Computed values

## Hf4RuIr3 in I4/mmm
r2SCAN results
electrons per atom (filled shells, Hf 5d): 2.9
band centre from the Fermi level (filled shells, Hf 5d): -3.59 eV
electrons per atom (filled shells, Ru 4d): 7.4
band centre from the Fermi level (filled shells, Ru 4d): -2.98 eV
electrons per atom (filled shells, Ir 5d): 7.9
band centre from the Fermi level (filled shells, Ir 5d): -3.68 eV

## triclinic C13H13BrN2O3 in P-1, no. 2
r²SCAN+rVV10 results
electrons per atom (filled shells, N 2p): 3.4
band centre from the valence band top (filled shells, N 2p): -4.56 eV
electrons per atom (filled shells, Br 4p): 5.0
band centre from the valence band top (filled shells, Br 4p): -2.13 eV

## C14H28CdN2O12S2 in P-1
r²SCAN+rVV10 results
electrons per atom (filled shells, C 2p): 2.9
band centre from the valence band top (filled shells, C 2p): -4.13 eV
electrons per atom (filled shells, O 2p): 5.0
band centre from the valence band top (filled shells, O 2p): -3.63 eV
electrons per atom (filled shells, S 3p): 1.2
band centre from the valence band top (filled shells, S 3p): -6.48 eV

## monoclinic Au2 Bi4 Pd1 in C2/m, no. 12
r²SCAN+rVV10 results
electrons per atom (filled shells, Bi 6p): 3.2
band centre from the Fermi level (filled shells, Bi 6p): -3.10 eV

## orthorhombic Ge2 La5 Sb2 in Cmce, no. 64
r²SCAN+rVV10 results
electrons per atom (filled shells, La 5d): 2.0
electrons per atom (filled shells, La 4f): 0.1
band centre from the Fermi level (filled shells, La 4f): -1.56 eV
electrons per atom (filled shells, Ge 4s): 1.4
band centre from the Fermi level (filled shells, Ge 4s): -7.87 eV
electrons per atom (filled shells, Ge 4p): 2.9

## triclinic Mn3 Pr2 S12 Sb4 in P-1, no. 2
r2SCAN results
electrons per atom (filled shells, S 3p): 4.8
band centre from the valence band top (filled shells, S 3p): -2.99 eV

## Y4CSeS2 in P2/m
r2SCAN results
electrons per atom (filled shells, Y 4d): 2.0
electrons per atom (filled shells, C 2p): 3.4
band centre from the Fermi level (filled shells, C 2p): -2.28 eV
electrons per atom (filled shells, Se 4p): 4.6
band centre from the Fermi level (filled shells, Se 4p): -4.98 eV
electrons per atom (filled shells, S 3p): 4.7

## tetragonal B1 F5 Pd1 in P4/n, no. 85
r2SCAN results
electrons per atom (filled shells, Pd 4d): 8.2
band centre from the valence band top (filled shells, Pd 4d): -1.81 eV
electrons per atom (filled shells, B 2p): 0.8
band centre from the valence band top (filled shells, B 2p): -7.37 eV
electrons per atom (filled shells, F 2p): 5.6
band centre from the valence band top (filled shells, F 2p): -4.69 eV